Simulation summary

Calculations on orthorhombic stannous fluoride with HSE06 yield an electronic part of the relative permittivity (ε_el) of 3.14, a real part of the refractive index of 1.77, a Δn of 0.020, a R (below E_g) of 0.077 and an α_el of 5.44 Å³ per formula unit.
Calculations on holes in Ba4BiInO8 [Cmmm] with HSE06 + spin-orbit coupling yield a Seebeck coefficient (1e+18 cm⁻³ doping, 900 K) of 758 uV/K, a Seebeck coefficient (1e+19 cm⁻³ doping, 900 K) of 559 uV/K, a Seebeck coefficient (1e+20 cm⁻³ doping, 900 K) of 362 uV/K and a Seebeck coefficient (1e+21 cm⁻³ doping, 900 K) of 174 uV/K.